Relaxed structures from a DFT study of a Si vacancy near the interface of Al2O3 on Si(001)

They can include metastable forms and reference structures, such as a clean host or a free molecule. Learned potentials proposed many of the starting structures, and made any amorphous part.

A periodic cell (Al54H4O93Si103, charge +2), relaxed in r2SCAN:
254
Lattice="10.8885 0 0 0 10.8885 0 0.0498 0.3116 31.9149" pbc="T T T"
O 10.05 1.902 0.099
O 4.147 7.213 0.056
Si 6.059 10.431 0.336
Si 0.355 5.367 0.443
Si 5.162 5.998 0.489
Si 7.871 8.855 0.545
Si 2.668 3.284 0.604
Si 3.14 8.366 0.631
Si 10.777 0.56 0.666
Si 6.747 1.728 0.972
Si 1.453 7.082 1.745
Si 6.924 7.052 1.721
Si 9.555 9.839 1.835
Si 1.61 1.586 1.875
Si 4.126 4.48 1.944
Si 4.431 9.754 1.961
Si 9.985 4.393 2.132
Si 5.624 2.943 2.889
Si 8.187 0.446 3.012
Si 8.288 5.674 3.106
Si 0.091 8.436 3.103
Si 2.983 0.231 3.188
Si 0.23 2.824 3.348
Si 2.755 5.791 3.271
Si 5.669 8.329 3.295
Si 6.925 4.256 4.418
Si 4.319 1.644 4.465
Si 9.669 7.061 4.505
Si 1.511 9.761 4.476
Si 6.99 9.848 4.494
Si 9.589 1.548 4.561
Si 1.498 4.365 4.632
Si 4.203 7.057 4.605
Si 0.127 0.193 5.873
Si 5.592 0.25 5.894
Si 2.91 2.947 5.887
Si 8.274 2.967 5.891
Si 5.577 5.619 5.855
Si 0.091 5.698 5.941
Si 2.833 8.425 5.922
Si 8.305 8.431 5.879
Si 1.486 1.58 7.219
Si 6.92 7.03 7.209
Si 6.936 1.596 7.274
Si 4.228 4.308 7.263
Si 9.616 4.323 7.273
Si 1.484 7.051 7.281
Si 9.681 9.741 7.262
Si 4.198 9.785 7.258
Si 2.815 0.22 8.637
Si 8.307 0.212 8.631
Si 0.109 2.93 8.614
Si 5.558 2.946 8.646
Si 2.853 5.659 8.629
Si 8.261 5.685 8.636
Si 5.553 8.378 8.611
Si 0.122 8.392 8.66
Si 4.179 1.58 9.972
Si 9.641 1.573 10.017
Si 1.469 4.294 9.965
Si 6.911 4.309 10
Si 4.204 7.015 10.001
Si 9.624 7.048 9.989
Si 6.932 9.732 9.971
Si 1.46 9.75 10.027
Si 5.571 0.228 11.319
Si 0.097 5.662 11.324
Si 0.082 0.197 11.431
Si 2.801 2.909 11.354
Si 8.235 2.922 11.391
Si 5.58 5.665 11.407
Si 2.822 8.356 11.379
Si 8.265 8.377 11.401
Si 4.235 9.744 12.639
Si 4.213 4.228 12.668
Si 9.593 4.342 12.666
Si 1.431 6.985 12.726
Si 6.87 1.544 12.781
Si 1.451 1.571 12.763
Si 6.949 7.012 12.807
Si 9.568 9.743 12.807
Si 2.898 0.155 14.047
Si 10.874 2.975 14.046
Si 2.851 5.562 14.005
Si 0.035 8.315 14.136
Si 5.569 8.462 14.094
Si 8.174 0.193 14.249
Si 5.49 2.904 14.174
Si 8.31 5.605 14.209
Si 4.201 6.995 15.242
Si 1.481 4.205 15.348
Si 1.481 9.709 15.331
Si 9.518 1.684 15.497
Si 6.885 4.223 15.533
Si 4.121 1.517 15.561
Si 9.635 6.981 15.636
Si 6.795 9.734 15.695
Si 0.464 0.605 16.407
Si 2.156 2.295 16.608
Si 2.708 8.165 16.623
Si 5.725 5.928 16.662
Si 0.541 5.823 16.754
Si 8.013 8.136 17.024
Si 5.593 0.465 17.138
Si 7.98 2.726 17.093
O 1.596 7.04 17.082
O 6.885 6.955 17.233
O 6.967 1.402 17.518
H 0.114 0.281 17.816
H 4.962 5.367 17.793
O 3.613 8.713 17.818
O 0.436 5.055 18.177
O 2.156 2.351 18.257
O 8.562 8.769 18.379
O 8.35 3.333 18.508
O 5.173 0.384 18.752
Al 1.584 0.843 19.331
Al 0.951 3.633 19.308
O 1.446 10.024 19.277
Al 7.007 0.844 19.481
Al 3.738 8.215 19.481
O 8.762 0.571 19.632
O 5.433 7.559 19.628
O 0.299 2.023 19.71
O 2.388 4.647 19.697
O 5.285 4.698 19.833
Al 1.111 6.048 19.815
O 7.882 5.551 19.908
O 2.223 7.463 19.99
Al 8.633 9.576 19.97
Al 6.214 6.08 20.125
O 10.661 7.218 20.123
Al 7.686 3.722 20.219
O 6.576 2.288 20.326
O 6.893 10.093 20.294
Al 0.834 8.781 20.39
O 0.069 4.718 20.523
Al 4.387 11.076 20.473
O 2.84 1.028 20.566
Al 3.823 4.399 20.649
Al 9.817 1.518 20.692
O 4.269 9.37 20.703
Al 9.132 6.529 20.766
O 10.147 9.616 20.845
Al 6.012 8.669 20.994
O 8.074 8.044 21.11
O 9.08 3.053 21.233
O 4.09 2.99 21.681
O 6.09 6.568 21.85
O 5.256 0.685 21.925
O 10.588 0.87 22.112
Al 2.67 1.961 22.083
Al 5.823 2.465 22.109
O 6.915 4.009 22.078
O 3.389 5.489 22.063
O 1.454 3.258 22.226
Al 10.494 4.326 22.19
O 1.347 9.18 22.157
O 9.072 5.598 22.3
Al 10.584 9.965 22.577
Al 4.645 6.427 22.828
O 6.192 9.094 22.756
O 7.357 1.623 22.939
Al 8.163 8.38 22.927
Al 8.321 3.068 23.028
Al 2.155 4.657 23.035
Al 6.653 10.889 22.956
O 0.697 5.6 23.075
Al 7.209 5.51 23.153
O 9.957 8.246 23.222
O 3.947 7.916 23.31
O 8.322 10.156 23.294
O 2.06 0.996 23.404
O 10.068 3.091 23.533
Al 2.387 8.712 23.462
Al 0.283 1.642 23.694
O 5.271 2.671 24.007
O 5.456 5.493 24.046
Al 10.847 6.931 24.01
O 7.627 7.088 24.012
Al 4.943 9.148 24.3
O 10.661 10.771 24.31
O 7.914 4.272 24.354
O 2.932 4.035 24.465
O 5.736 10.78 24.545
O 1.409 7.806 24.639
O 3.191 9.801 24.648
Al 4.703 4.13 24.76
Al 9.043 10.444 24.913
Al 2.15 0.392 25.146
Al 5.066 1.371 25.143
O 0.977 1.945 25.444
O 10.21 6.054 25.409
Al 8.812 4.975 25.652
Al 7.34 7.6 25.707
O 5.648 8.209 25.657
O 3.431 1.528 25.75
O 8.467 9.004 25.767
Al 2.262 3.081 25.925
O 8.541 0.617 26.242
Al 1.877 8.329 26.303
O 4.429 4.255 26.54
O 7.663 6.009 26.5
O 1.383 10.126 26.455
O 5.849 1.967 26.625
O 1.776 4.826 26.604
O 3.375 7.334 26.766
O 9.754 4.134 26.904
Al 0.204 5.632 26.985
Al 3.324 5.609 27.112
Al 7.31 1.297 27.262
O 0.689 7.416 27.273
Al 5.09 7.992 27.4
Al 8.157 9.628 27.449
Al 4.679 2.778 27.747
O 7.172 8.167 27.73
Al 0.323 10.829 27.748
O 2.67 2.824 27.793
O 9.876 9.641 28.032
Al 9.547 2.889 28.098
Al 7.518 6.457 28.243
O 6.951 10.758 28.199
O 5.562 6.426 28.259
O 4.532 9.324 28.294
O 10.558 1.481 28.408
O 7.854 2.493 28.4
O 9.324 6.796 28.646
Al 10.555 8.039 28.591
O 4.342 1.25 28.794
O 0.428 5.126 28.753
Al 1.843 4.118 28.929
O 3.25 5.206 28.898
O 1.72 10.859 28.921
Al 2.61 1.466 28.986
Al 5.327 10.624 29.032
O 5.528 3.652 29.082
O 7.831 5.097 29.444
Al 4.945 5.295 29.439
Al 9.704 5.31 29.69
Al 7.192 3.473 29.814
O 9.754 3.463 29.773
O 1.603 2.638 29.974
O 0.525 8.47 29.984
Al 10.783 2.092 30.315
Al 1.33 9.89 30.374
O 5.61 10.654 30.739
O 0.348 0.354 31.043
O 5.513 5.537 31.038
H 8.351 8.769 31.087
O 10.227 5.965 31.223
H 3.574 3.019 31.448
O 2.653 9.685 31.432
O 7.134 2.868 31.52
O 1.619 4.667 31.86

A periodic cell (Al54H4O93Si103, charge +1, net moment 1 μB), relaxed in r2SCAN:
254
Lattice="10.8885 0 0 0 10.8885 0 0.0498 0.3116 31.9149" pbc="T T T"
O 1.544 4.224 0.006
O 4.09 7.296 0.111
Si 0.318 5.231 0.539
Si 5.086 6.031 0.508
Si 8.019 8.583 0.596
Si 2.625 3.179 0.719
Si 3.121 8.475 0.742
Si 10.535 0.903 0.913
O 9.637 2.328 0.893
Si 9.858 3.793 1.847
Si 6.875 6.924 1.793
Si 1.438 7.027 1.807
Si 9.518 9.829 1.854
Si 6.138 0.798 1.984
Si 4.109 4.408 1.975
Si 1.546 1.56 2.077
Si 4.468 9.854 2.158
Si 8.246 5.33 2.998
Si 0.011 8.332 3.147
Si 5.38 2.792 3.166
Si 8.066 0.088 3.287
Si 2.696 5.677 3.329
Si 2.824 0.091 3.377
Si 5.61 8.223 3.376
Si 0.175 2.805 3.533
Si 9.549 6.844 4.446
Si 6.853 4.116 4.495
Si 1.367 9.614 4.611
Si 4.095 1.524 4.705
Si 9.498 1.452 4.651
Si 4.129 6.942 4.668
Si 1.456 4.286 4.764
Si 6.887 9.588 4.757
Si 5.502 5.502 5.915
Si 5.487 0.126 6.023
Si 10.887 0.075 5.969
Si 8.181 2.848 5.985
Si 0.009 5.621 5.989
Si 8.268 8.18 5.982
Si 2.756 8.301 6
Si 2.771 2.871 6.082
Si 1.355 1.463 7.344
Si 9.548 4.221 7.335
Si 6.842 6.866 7.321
Si 9.595 9.587 7.349
Si 6.855 1.48 7.378
Si 4.171 4.21 7.371
Si 1.402 6.944 7.366
Si 4.101 9.657 7.365
Si 2.728 0.115 8.715
Si 8.232 0.087 8.696
Si 5.497 2.85 8.73
Si 10.897 2.837 8.7
Si 2.782 5.564 8.701
Si 8.201 5.554 8.72
Si 0.065 8.296 8.739
Si 5.481 8.263 8.681
Si 4.108 1.482 10.04
Si 1.399 4.197 10.037
Si 6.857 9.624 10.045
Si 9.562 1.464 10.095
Si 6.858 4.197 10.093
Si 4.135 6.915 10.082
Si 9.564 6.947 10.059
Si 1.394 9.651 10.118
Si 5.51 0.142 11.367
Si 2.739 2.818 11.395
Si 0.043 5.582 11.378
Si 2.764 8.269 11.439
Si 8.209 8.288 11.446
Si 0.027 0.114 11.491
Si 8.178 2.818 11.456
Si 5.536 5.582 11.453
Si 4.157 4.149 12.698
Si 9.542 4.258 12.718
Si 4.18 9.661 12.692
Si 6.822 1.448 12.844
Si 1.404 1.491 12.824
Si 1.377 6.906 12.792
Si 6.901 6.938 12.866
Si 9.516 9.652 12.861
Si 2.822 5.495 14.014
Si 10.846 2.916 14.067
Si 5.528 8.397 14.116
Si 2.85 10.963 14.081
Si 5.442 2.832 14.17
Si 8.274 5.545 14.235
Si 10.871 8.249 14.18
Si 8.148 11.006 14.287
Si 4.143 6.95 15.27
Si 1.443 4.171 15.368
Si 1.425 9.646 15.389
Si 9.498 1.635 15.527
Si 6.819 4.174 15.532
Si 4.099 1.448 15.573
Si 9.592 6.917 15.702
Si 6.768 9.655 15.732
Si 0.457 0.586 16.433
Si 2.155 2.267 16.573
Si 5.683 5.881 16.648
Si 2.665 8.111 16.632
Si 0.514 5.778 16.765
Si 7.954 2.718 17.033
Si 5.6 0.409 17.098
Si 7.97 8.077 17.052
O 1.572 6.985 17.2
O 6.848 6.874 17.315
O 6.975 1.368 17.51
H 4.878 5.335 17.757
O 3.602 8.711 17.791
H 0.151 0.327 17.871
O 2.176 2.349 18.237
O 0.418 5.005 18.209
O 8.515 8.739 18.422
O 8.282 3.354 18.458
O 5.211 0.354 18.736
Al 1.638 0.844 19.29
Al 1.084 3.617 19.261
O 1.542 10.019 19.287
Al 7.045 0.893 19.401
Al 3.755 8.283 19.454
O 8.809 0.621 19.608
O 2.533 4.677 19.553
O 5.465 7.65 19.574
Al 1.191 6.059 19.706
O 0.388 2.039 19.766
O 5.474 4.711 19.804
O 7.952 5.64 19.831
Al 8.676 9.656 19.944
Al 6.292 6.188 19.981
O 2.281 7.472 20.002
Al 7.627 3.797 20.118
O 10.715 7.222 20.063
O 6.597 2.298 20.309
O 6.929 10.19 20.34
Al 0.891 8.776 20.355
Al 4.478 11.083 20.423
O 2.939 1.047 20.488
Al 3.942 4.444 20.53
O 0.334 4.701 20.583
Al 9.839 1.603 20.664
Al 9.134 6.678 20.665
O 4.311 9.392 20.727
O 10.216 9.66 20.814
Al 6.06 8.715 20.977
O 9.076 3.155 21.138
O 8.108 8.143 21.086
O 4.177 3.055 21.578
O 6.136 6.652 21.752
O 5.24 0.741 21.944
Al 2.887 1.914 22.027
Al 5.876 2.51 22.044
O 6.947 4.075 22.039
O 3.44 5.511 21.972
Al 10.424 4.532 22.114
O 1.41 9.167 22.12
O 10.55 0.949 22.15
O 9.079 5.744 22.202
O 1.601 3.144 22.352
Al 10.7 10.021 22.537
Al 4.683 6.483 22.717
O 6.264 9.146 22.753
O 7.386 1.693 22.912
Al 8.353 3.142 22.943
Al 2.192 4.695 22.943
Al 8.226 8.459 22.895
Al 6.713 10.944 22.926
O 0.737 5.653 23.048
Al 7.242 5.594 23.069
O 10.011 8.295 23.173
O 2.157 0.922 23.264
O 4.004 7.955 23.283
O 8.412 10.231 23.277
Al 0.51 1.975 23.402
O 10.108 3.275 23.395
Al 2.439 8.736 23.437
O 5.245 2.736 23.923
O 5.508 5.579 23.951
Al 0.037 7.017 23.964
O 7.678 7.151 23.966
O 7.97 4.369 24.292
Al 4.988 9.189 24.274
O 0.044 10.61 24.32
O 2.967 4.199 24.444
O 5.749 10.831 24.504
O 1.479 7.833 24.643
Al 4.753 4.223 24.666
O 3.189 9.786 24.688
Al 9.251 10.446 24.839
Al 2.004 0.387 24.996
Al 4.989 1.406 25.014
O 0.973 2.087 25.211
O 10.266 6.207 25.384
O 3.359 1.542 25.598
Al 8.876 5.101 25.569
Al 7.409 7.678 25.647
O 5.723 8.293 25.652
O 8.566 9.048 25.719
Al 2.301 3.106 25.781
O 8.658 0.678 26.074
Al 1.979 8.44 26.274
O 4.533 4.38 26.444
O 5.823 2.004 26.478
O 7.743 6.111 26.475
O 1.497 10.227 26.543
O 1.832 4.899 26.662
O 9.871 4.27 26.793
O 3.469 7.448 26.757
Al 7.361 1.376 26.97
Al 3.429 5.715 27.014
Al 0.247 5.781 26.954
O 0.777 7.55 27.321
Al 5.2 8.103 27.411
Al 8.232 9.723 27.36
O 2.783 2.864 27.63
Al 4.731 2.885 27.603
O 7.251 8.284 27.717
Al 0.403 10.859 27.769
Al 9.627 2.99 27.908
O 7.926 2.657 28.005
O 9.918 9.747 27.989
O 7.046 10.909 28.039
O 10.668 1.593 28.191
Al 7.601 6.569 28.214
O 5.668 6.539 28.267
O 4.665 9.417 28.36
Al 10.595 8.166 28.631
O 4.438 1.347 28.723
Al 1.914 4.253 28.659
O 0.438 5.195 28.711
O 9.387 6.901 28.677
O 3.326 5.306 28.789
Al 2.724 1.571 28.901
O 5.575 3.776 28.906
Al 5.484 10.771 28.954
O 1.655 11.074 29.119
O 7.922 5.134 29.346
Al 7.254 3.507 29.439
Al 4.989 5.391 29.397
O 9.793 3.419 29.683
Al 9.768 5.358 29.677
O 1.719 2.808 29.779
Al 0.095 2.149 29.946
O 0.366 8.794 30.068
Al 1.165 10.171 30.605
O 5.929 10.98 30.66
O 7.166 2.471 30.848
O 5.434 5.588 31.032
H 8.4 8.577 31.092
O 0.079 0.842 31.173
O 10.29 5.916 31.229
Si 6.543 1.216 31.583
H 3.454 2.771 31.575
O 2.476 9.842 31.643

A periodic cell (Al54H4O93Si103, charge +1, net moment 1 μB), relaxed in r2SCAN:
254
Lattice="10.8885 0 0 0 10.8885 0 0.0498 0.3116 31.9149" pbc="T T T"
O 10.115 2.007 0.045
O 1.593 4.402 0.001
O 4.202 7.362 0.142
Si 7.999 9.127 0.363
Si 0.399 5.453 0.454
Si 5.206 6.11 0.502
Si 10.784 0.665 0.675
Si 2.687 3.334 0.658
Si 3.287 8.601 0.693
Si 6.934 7.306 1.644
Si 1.529 7.213 1.745
Si 6.208 0.947 1.851
Si 1.59 1.658 1.937
Si 9.575 9.912 1.863
Si 4.174 4.524 1.962
Si 4.507 10.049 2.144
Si 9.972 4.546 2.175
Si 5.453 2.905 3.11
Si 8.206 5.789 3.073
Si 0.076 8.467 3.126
Si 8.079 0.226 3.22
Si 2.859 0.283 3.348
Si 0.115 2.868 3.349
Si 2.728 5.803 3.268
Si 5.62 8.391 3.331
Si 6.878 4.301 4.438
Si 9.626 7.089 4.529
Si 9.482 1.58 4.591
Si 1.432 4.386 4.642
Si 4.151 7.08 4.614
Si 1.417 9.777 4.569
Si 4.16 1.677 4.673
Si 6.918 9.736 4.714
Si 0.016 0.223 5.917
Si 8.207 3.013 5.93
Si 5.512 5.642 5.878
Si 5.518 0.258 5.995
Si 2.769 2.993 6.01
Si 0.043 5.721 5.96
Si 2.788 8.44 5.959
Si 8.275 8.369 6.007
Si 1.376 1.588 7.299
Si 6.882 1.625 7.328
Si 4.164 4.341 7.313
Si 9.575 4.34 7.31
Si 6.861 6.991 7.292
Si 1.438 7.064 7.318
Si 4.135 9.78 7.333
Si 9.623 9.754 7.336
Si 2.743 0.228 8.68
Si 8.247 0.233 8.679
Si 0.03 2.946 8.678
Si 5.495 2.968 8.681
Si 2.8 5.685 8.676
Si 8.214 5.668 8.694
Si 0.082 8.408 8.698
Si 5.502 8.378 8.663
Si 4.125 1.587 10.003
Si 1.421 4.304 10.006
Si 9.584 7.054 10.023
Si 6.882 9.738 10.014
Si 9.583 1.579 10.078
Si 6.864 4.3 10.053
Si 4.157 7.021 10.056
Si 1.415 9.751 10.08
Si 5.52 0.239 11.344
Si 2.754 2.915 11.377
Si 8.182 2.919 11.437
Si 0.053 5.675 11.354
Si 5.543 5.673 11.438
Si 2.778 8.364 11.419
Si 8.226 8.385 11.426
Si 0.039 0.202 11.469
Si 4.175 4.229 12.687
Si 9.554 4.346 12.695
Si 4.198 9.748 12.668
Si 6.829 1.537 12.818
Si 1.418 1.572 12.795
Si 1.393 6.987 12.763
Si 6.92 7.017 12.836
Si 9.535 9.737 12.841
Si 2.821 5.564 14.013
Si 2.863 0.152 14.067
Si 10.847 2.984 14.056
Si 5.54 8.468 14.103
Si 5.451 2.906 14.179
Si 8.279 5.611 14.229
Si 10.889 8.315 14.166
Si 8.148 0.191 14.266
Si 4.167 7.004 15.248
Si 1.456 4.21 15.36
Si 1.45 9.706 15.363
Si 9.499 1.69 15.506
Si 6.842 4.227 15.54
Si 4.106 1.509 15.569
Si 9.613 6.969 15.672
Si 6.782 9.719 15.709
Si 0.446 0.618 16.418
Si 2.149 2.294 16.588
Si 2.685 8.161 16.631
Si 5.693 5.937 16.657
Si 0.528 5.815 16.77
Si 7.994 8.127 17.032
Si 5.595 0.45 17.11
Si 7.958 2.739 17.063
O 1.58 7.035 17.124
O 6.859 6.948 17.258
O 6.97 1.395 17.507
H 0.112 0.325 17.838
H 4.906 5.395 17.781
O 3.617 8.71 17.81
O 2.165 2.344 18.244
O 0.448 5.035 18.199
O 8.552 8.761 18.392
O 8.31 3.348 18.484
O 5.192 0.365 18.729
Al 1.615 0.821 19.313
Al 1.036 3.6 19.282
O 1.481 10.002 19.263
Al 7.034 0.859 19.43
Al 3.755 8.224 19.469
O 8.791 0.587 19.614
O 2.477 4.636 19.628
O 5.453 7.576 19.611
O 0.349 2.01 19.734
O 5.391 4.678 19.815
Al 1.158 6.023 19.783
O 7.915 5.587 19.867
O 2.255 7.443 19.981
Al 8.658 9.614 19.956
Al 6.253 6.112 20.082
O 10.689 7.188 20.098
Al 7.644 3.747 20.176
O 6.583 2.272 20.312
O 6.907 10.129 20.289
Al 0.863 8.755 20.363
Al 4.452 11.059 20.435
O 2.907 1.012 20.509
Al 3.897 4.394 20.594
O 0.228 4.661 20.561
Al 9.829 1.553 20.677
Al 9.117 6.609 20.715
O 4.297 9.363 20.704
O 10.186 9.616 20.825
Al 6.043 8.684 20.983
O 8.08 8.087 21.089
O 9.07 3.093 21.173
O 4.149 2.992 21.621
O 6.113 6.57 21.821
O 5.249 0.682 21.935
O 3.41 5.456 22.024
O 10.565 0.892 22.126
Al 2.83 1.877 22.062
Al 5.856 2.451 22.083
O 6.93 4.015 22.062
Al 10.419 4.437 22.147
O 1.392 9.135 22.117
O 9.065 5.666 22.238
O 1.538 3.102 22.348
Al 10.665 9.968 22.555
O 6.245 9.094 22.747
Al 4.66 6.409 22.791
O 7.375 1.626 22.908
Al 8.197 8.399 22.915
Al 8.334 3.072 22.994
Al 2.172 4.618 23.002
O 0.72 5.584 23.042
Al 6.69 10.886 22.968
Al 7.22 5.525 23.129
O 9.99 8.23 23.175
O 2.144 0.881 23.308
O 3.986 7.906 23.282
O 8.383 10.164 23.3
O 10.084 3.186 23.436
Al 2.418 8.692 23.442
Al 0.464 1.86 23.474
O 5.247 2.644 23.966
O 5.484 5.487 24.013
Al 10.896 6.94 23.974
O 7.66 7.099 23.996
O 7.948 4.292 24.32
Al 4.961 9.123 24.304
O 10.869 10.614 24.291
O 2.967 4.073 24.454
O 5.725 10.762 24.522
O 1.459 7.768 24.621
Al 4.737 4.12 24.732
O 3.185 9.736 24.685
Al 9.207 10.418 24.876
Al 2.007 0.333 25.053
Al 4.964 1.326 25.079
O 0.964 2.017 25.265
O 10.25 6.102 25.377
Al 8.88 4.988 25.605
O 3.339 1.476 25.675
Al 7.397 7.603 25.692
O 5.699 8.195 25.654
O 8.517 9.028 25.786
Al 2.275 3.06 25.866
O 8.676 0.744 26.008
Al 1.936 8.324 26.279
O 5.793 1.887 26.54
O 4.488 4.235 26.509
O 7.733 6.008 26.48
O 1.396 10.102 26.479
O 1.842 4.828 26.609
O 9.913 4.155 26.792
O 3.429 7.323 26.77
Al 0.267 5.636 26.95
Al 7.361 1.278 26.977
Al 3.406 5.593 27.109
O 0.742 7.413 27.276
Al 5.141 7.973 27.4
Al 8.208 9.554 27.489
O 2.679 2.795 27.732
Al 4.708 2.756 27.697
O 7.206 8.131 27.748
Al 0.372 10.75 27.788
O 7.937 2.595 27.935
Al 9.662 2.83 27.881
O 7.04 10.798 28.043
O 9.907 9.594 28.079
O 5.6 6.384 28.233
Al 7.557 6.414 28.229
O 10.627 1.434 28.318
O 4.625 9.328 28.282
Al 10.62 7.99 28.631
O 4.353 1.249 28.737
O 0.461 5.115 28.74
O 9.356 6.772 28.668
Al 1.883 4.107 28.863
O 3.326 5.146 28.883
Al 5.407 10.673 28.946
Al 2.623 1.455 28.951
O 5.613 3.613 29.002
O 1.753 10.835 28.957
O 7.848 5.029 29.401
Al 5.032 5.239 29.438
Al 7.355 3.296 29.482
O 9.711 3.386 29.6
Al 9.728 5.248 29.661
O 1.606 2.64 29.917
O 0.599 8.463 30.011
Al 10.782 2.094 30.261
Al 1.355 9.911 30.432
O 5.763 10.769 30.648
O 7.369 2.001 30.685
O 0.321 0.366 31.061
O 5.478 5.614 31.05
H 8.664 8.759 31.095
O 10.243 5.876 31.216
Si 6.831 0.711 31.51
H 3.531 3.016 31.483
O 2.715 9.823 31.459
